r²SCAN gives Co$_3$Pt$_{12}$Zn (space group P4/mmm) a μ$_{0M}$ of 0.45 T and a spin polarization at the Fermi level of -5 %. r²SCAN gives Ti$_3$PdC (space group C2/m) a μ$_{0M}$ of 0.021 T and a spin polarization at the Fermi level of -3 %. r²SCAN+rVV10 gives Ba$_4$BiP$_2$ (space group I-42d) a μ$_{0M}$ of 0.025 T and a spin polarization at the Fermi level of -34 %. r²SCAN+U gives Mg$_{30}$ZnTiO$_{32}$ (space group P4/mmm) a μ$_{0M}$ of 0.039 T. r²SCAN predicts that CdMnCr4Se8 (space group F-43m) has a μ$_{0M}$ of 0.64 T. r²SCAN predicts that Y$_3$Fe$_7$Ga$_2$ (space group R-3m) has a μ$_{0M}$ of 0.82 T and a spin polarization at the Fermi level of -31 %. r²SCAN+rVV10 predicts that Lu6CoBr10 (space group P-1) has a μ$_{0M}$ of 0.024 T. r²SCAN+rVV10 predicts that Cs2LiGdCl6 (space group Fm-3m) has a μ$_{0M}$ of 0.29 T. r²SCAN gives Zr$_3$Ti$_2$Bi$_3$ (space group P6$_3$/mcm) a μ$_{0M}$ of 0.091 T and a spin polarization at the Fermi level of 35 %. r²SCAN+U gives Cu2TaF8 (space group P-3m1) a μ$_{0M}$ of 0.080 T and a spin polarization at the Fermi level of -100 %. r²SCAN predicts that CaEuH$_2$Br$_2$ (space group P4mm) has a μ$_{0M}$ of 0.67 T. r²SCAN+U+rVV10 predicts that RbCoIrCl$_6$ (space group C2) has a μ$_{0M}$ of 0.14 T. Measurements on YbNi3 (R-3m) find a saturation moment per atom of 0.5 μB. r²SCAN predicts that YbNi$_3$ (space group R-3m) has a μ$_{0M}$ of 0.28 T and a spin polarization at the Fermi level of -73 %. r²SCAN+rVV10 gives CH$_6$O$_8$P$_2$Pu (space group P2$_1$/c) a μ$_{0M}$ of 0.27 T. r²SCAN+rVV10 gives C$_{10}$H$_{18}$N$_2$NiO$_8$ (space group P2$_1$/c) a μ$_{0M}$ of 0.067 T. r²SCAN+U predicts that Mn$_4$O$_7$F (space group P1) has a μ$_{0M}$ of 1.31 T and a spin polarization at the Fermi level of 100 %. r²SCAN gives La$_5$Pb$_3$S (space group P6$_3$/mcm) a μ$_{0M}$ of 0.037 T and a spin polarization at the Fermi level of 58 %. r²SCAN+U predicts that NaAgFeF$_6$ (space group P4$_2$nm) has a μ$_{0M}$ of 0.39 T. r²SCAN+U+rVV10 gives Na$_5$VCl$_8$ (space group Cmmm) a μ$_{0M}$ of 0.070 T. r²SCAN+rVV10 gives Cs$_3$Np$_3$ZrS$_8$ (space group R-3m) a μ$_{0M}$ of 0.30 T. r²SCAN gives MoCrB (space group Pmma) a μ$_{0M}$ of 0.19 T and a spin polarization at the Fermi level of -41 %. r²SCAN+U predicts that Zn$_2$Fe$_7$O$_{12}$ (space group I4$_1$/amd) has a μ$_{0M}$ of 1.33 T. r²SCAN gives Ba$_2$Ca$_2$Zn (space group I4/mmm) a μ$_{0M}$ of 0.020 T and a spin polarization at the Fermi level of -13 %. r²SCAN gives Sc2Co3Ge (space group P63/mmc) a μ$_{0M}$ of 0.48 T and a spin polarization at the Fermi level of 2 %.